compound  system  theory  remark  result
N vacancy plus F close to the interface between Al2O3 and the (0001) face of Al0.25Ga0.75N  interface 1 (Al2O3 on Ga-polar Al0.25Ga0.75N(0001)), 4.0 Å into the Al0.25Ga0.75N  HSE  one site in one model; not checked against measurements  defect passivation energy with a reservoir of F2 molecules and a mid-gap Fermi level in Al0.25Ga0.75N (negative for an exothermic reaction) -4.82 eV; passivation ΔE (exothermic negative) for reaction with HF giving off 1/2 H2, Fermi level at gap center of Al0.25Ga0.75N -1.92 eV
a regular Si-Si bond with added 2 F near the interface of SiO2 on Si0.75Ge0.25(001) strained to Si  1.6 Å into the Si0.75Ge0.25 from interface 1  HISS  one site in one model; its depth differs with its charge; not checked against measurements  defect passivation energy with a reservoir of F2 molecules and a mid-gap Fermi level in Si0.75Ge0.25 (negative for an exothermic reaction) -8.18 eV; passivation reaction energy (negative if exothermic) from 2 HF, releasing H2 (Fermi level at mid-gap of Si0.75Ge0.25) -2.09 eV
near-interface V_O–F defect in the m-HfO2(001)/a-SiO2 stack  0.8 Å from interface 2 in m-HfO2  HSE  one site in one model; a lower state of another sort isn't counted; not checked against measurements  passivation reaction energy (negative if exothermic) exchanging atoms with F2 molecules (Fermi level at mid-gap of monoclinic HfO2) -5.55 eV; passivation reaction energy (negative if exothermic) from HF, releasing 1/2 H2 (Fermi level at mid-gap of monoclinic HfO2) -2.65 eV
an O vacancy with added 2 F near the interface of SiO2 on GaN(1-100)  0.7 Å into the amorphous SiO2 from interface 1  HSE  one site in one model; not checked against measurements  defect passivation energy with a reservoir of F2 molecules and a mid-gap Fermi level in GaN (negative for an exothermic reaction) -7.70 eV; passivation reaction energy (negative if exothermic) from 2 HF, releasing H2 (Fermi level at mid-gap of GaN) -1.89 eV